Task: estimate the HSE06 result for tetragonal Br4Cs2I2MgSr in I4/mmm, no. 139 (using the Cs2CaMgI2Br4 cell parameters).
Answer: theoretical Eg 5.03 eV

Task: estimate the evGW@r²SCAN result for trigonal Mg3S2SnTe2 in P3m1, no. 156 (at p = 6 GPa).
Answer: theoretical Eg^dir 2.071 eV

Q: What does HSE06 give for L12 NbZn3?
A: The heat of formation is -0.17 eV atom⁻¹.

Q: What does mBJ give for ZnGeN2 in I-42d?
A: The hole effective mass (harmonic mean over directions) is 0.627 m_0.

Q: What does PET-OMat-S (machine-learned potential) give for triclinic BaC4Sr in P-1, no. 2?
A: The isotropic aggregate VS is 1.753 km/s and the elastic Debye temperature θD is 211.3 K.

Q: What does HSE06 give for monoclinic AgNiPt8 in P2/m, no. 10 (remark: doubtful)?
A: The atomic volume is 15.1 Å3/atom.

Q: What does PET-OMat-S (machine-learned potential) give for tetragonal NbSiTi in P4/nmm, no. 129 (remark: doubtful: the cell is unstable against strain in DFT)?
A: The bulk modulus K is 150 GPa.

Q: What does LDA give for YZrCu2Al2 in P-6m2?
A: The atomic volume is 17.4 Å3/atom.

Q: What does HSE06 give for orthorhombic AlMnPb in Pnma, no. 62?
A: The atomic volume is 21.9 Å3/atom.

Q: What does r2SCAN give for triclinic Cd2MgSe6Zn3 in P1, no. 1 (using the Cd2MgZn3S6 cell parameters)?
A: The theoretical Eg^dir is 2.195 eV.

Task: estimate the PBEsol result for monoclinic K2Mg2PSb in P21/m, no. 11 (m/n superlattice, m = 2, n = 2) (remark: doubtful).
Answer: average high-frequency dielectric constant 7.019, lattice thermal conductivity (κxx + κyy + κzz)/3 at 300 K 2.256 W m⁻¹ K⁻¹, average lattice thermal conductivity of the isotopically pure crystal at 300 K 2.278 W m⁻¹ K⁻¹ and mean long-wavelength refractive index 2.649

Q: What does PBEsol give for tetragonal F2NiO2Sr2 in I4/mmm, no. 139?
A: The heat of formation is -2.70 eV atom⁻¹.

Q: What does PBEsol give for tetragonal AlCaNiSi2 in I-4m2, no. 119?
A: The single-crystal elastic constant C33 is 225.2 GPa, the single-crystal elastic constant C44 is 72.21 GPa, the isotropic Poisson ratio (VRH) is 0.237, the longitudinal sound velocity vl (polycrystalline) is 7.094 km/s, the isotropic aggregate VS is 4.165 km/s and the elastic Debye temperature θD is 544.1 K.

Task: estimate the r2SCAN result for hexagonal GaZr3 in P63/mmc, no. 194 (remark: without LO-TO splitting).
Answer: highest phonon wavenumber at q = 0 (without LO–TO splitting) 230 cm-1

Task: estimate the r²SCAN+SOC result for HfMoC2 in R3m.
Answer: heat of formation -0.59 eV atom⁻¹

Task: estimate the HSE12 result for WTaRh6 in P-6m2.
Answer: theoretical Eg 0.00 eV